Simulation summary

The etch step (*Si)2(*SiF)SnF + F2(g) → (*Si)2SnF2 + *SiF2 (F2 breaking the Sn-Si dimer bond; Sn in place of the reacting Si atom) on fluorine-passivated Si(100)-2×1 surface with one fluorine atom on each dimer atom (simulation box with 1.18 nm² in-plane area) was studied in r2SCAN+rVV10, where its length of the new Sn-F bond in the product equals 1.91 Å and its length of the new Si-F bond in the product equals 1.62 Å.